When orthorhombic GaAl₂B₂P₄N [Imm2] is calculated with DFT (PBEsol), the mixing energy relative to GaAl₂B₂N₅ and GaAl₂B₂P₅ in the Imm2 structure is 132.6 meV atom⁻¹.